DFT results

transition-state theory on rev-vdW-DF2//r2SCAN+rVV10 run on amorphous SiO2 with 4.1 OH per nm², MoO2Cl2 adsorbed on a full inhibitor layer of butanoic acid (bound by nPrCOOH + OH* → C4H7O2* + H2O; 3.4 per nm²), less one molecule per cell,, 1.45 nm² cell (remark: not checked against measurements; one patch of a glass that a learned potential made; the slab has a lower form; with estimated vibrations) finished: lg(k_des/s⁻¹), molecular desorption, T = 250 °C = 11.9